First-principles data

r²SCAN run on Zr4InN (zirconium indium nitride) in #10 finished: D_calc = 6.98 g/cm3, E_compound − E_competing phases = 89 meV/atom, cohesive energy of the solid = 5.79 eV per atom, electronic DOS g(EF) = 0.56 per eV per atom
RPBE run on Ti4Fe5Sb4 (titanium iron antimonide) in #215, compare: mixture finished: RPBE equilibrium volume = 16.79 Å^3/atom, ΔEf (RPBE) = -0.302 eV per atom, RPBE max. site moment = 2.01 μB
r2SCAN+rVV10 run on Cs2Y2S3 (cesium yttrium sulfide) in #166 finished: volume per atom = 32.4 Å^3/atom
r²SCAN run on K2Zr6O6N3 in #162 finished: volume per atom = 14.3 Å^3/atom
r²SCAN run on BaGd2NiO5 in Immm finished: D_calc = 7.75 g/cm3, E_compound − E_competing phases = -1 meV/atom, cohesive energy of the solid = 6.20 eV per atom
r²SCAN run on RhV3S4 in C2/m finished: calculated Eg = 0.00 eV
r2SCAN+D4 run on YCuI4 (yttrium copper iodide) in #125, (221)-oriented surface finished: surface energy σ = 0.15 J/m2
r²SCAN run on Ga2Nb5O10 (gallium niobium oxide) in #38, (100)-oriented surface finished: surface energy σ = 0.14 J/m2
r²SCAN run on Ga3F8 (gallium fluoride) in #12 finished: calculated Eg (direct) = 4.94 eV
HSE06 run on InSbSe in #156 finished: calculated Eg (direct) = 0.05 eV, calculated band gap with SOC = 0.00 eV
PBEsol run on Sc4O4N in R-3m finished: D_calc = 4.33 g/cm3, E_compound − E_competing phases = 98 meV/atom, electronic DOS g(EF) = 0.14 per eV per atom
r2SCAN+rVV10 run on OsInGaAl in Pmn21 finished: K0 = 127 GPa
HSE06 run on Al15WO24 (aluminum tungsten oxide) in #155 finished: calculated band gap with SOC = 3.25 eV
r2SCANh run on Pb16PdZr4Ti11O48 in #42 finished: volume per atom = 13.2 Å^3/atom
r2SCAN+rVV10 run on Pt2ZnAl in P4/mmm, (001) surface finished: work function = 4.22 eV
r2SCAN+rVV10 run on Mg3SnTe2I4 in R-3m finished: volume per atom = 32.5 Å^3/atom
HSE06 run on Bi2Sn4SiO13 in #15 finished: calculated Eg (direct) = 3.10 eV, calculated band gap with SOC = 2.73 eV
DD-r2SCANH with spin-orbit coupling run on InAl(BO3)2 in #155 finished: energy by which the lowest direct gap exceeds the band gap with the DD-r2SCANH functional = 0.36 eV
r²SCAN run on Mg6Hf13N19 (magnesium hafnium nitride) in #148 finished: shear modulus G = 169 GPa, Young's modulus = 409 GPa
r²SCAN run on Ta8N13 (tantalum nitride) in #25, non-spin-polarized finished: E_f = -1.24 eV per atom
r2SCAN+rVV10 run on Rb3YF6 (rubidium yttrium fluoride) in #206 finished: K0 = 32 GPa
r2SCAN0 run on BaMgH3Br in #62 finished: volume per atom = 17.9 Å^3/atom
r²SCAN run on Ca3Ti2O7 (calcium titanium oxide) in #36 finished: net spin moment = 0.00 Bohr magnetons per atom
r2SCAN+rVV10 run on Mg34SiTe36 in #115 finished: volume per atom = 33.4 Å^3/atom
HSE06 run on Li2H4TeO6 in C2/m finished: calculated Eg (direct) = 5.38 eV
HSE06 run on KCuO (potassium copper oxide) in #142 finished: calculated Eg = 3.20 eV
r²SCAN run on CaSc2TeO7 in #63 finished: D_calc = 4.64 g/cm3, E_compound − E_competing phases = 39 meV/atom, cohesive energy of the solid = 5.75 eV per atom
r²SCAN run on intermetallic ScHfVAl3 in #160 finished: E_f = -0.46 eV per atom
r²SCAN run on RbGa3O5 in Pmma finished: net spin moment = 0.00 Bohr magnetons per atom
r2SCANh run on Ti2W3N5 (titanium tungsten nitride) in #8 finished: volume per atom = 9.8 Å^3/atom
HSE06 run on K4HgMo3O12 (potassium mercury molybdenum oxide) in #15 finished: calculated Eg = 4.46 eV
r²SCAN run on PbHf6Ta2Sb4S24 in #162 finished: D_calc = 4.88 g/cm3, E_compound − E_competing phases = 35 meV/atom, cohesive energy of the solid = 4.89 eV per atom